DFT results

When AlCr2O5 in C2/c, no. 15 is calculated with PBE, the E_f is -2.2 eV per atom.